r2SCAN+rVV10 predicts that Fe(110) (Im-3m)/AlInP2(100) (P-4m2) [zincblende (110)] (remark: this method failed a lab check: work of separation) has a work of separation of 2.84 J/m².